r²SCAN, at 300 K with vibrations predicts that cubic AsCoMn in F4̄3m has a mean atomic volume at T = 300 K (r²SCAN, lattice vibrations included) of 14.36 Å³ per atom.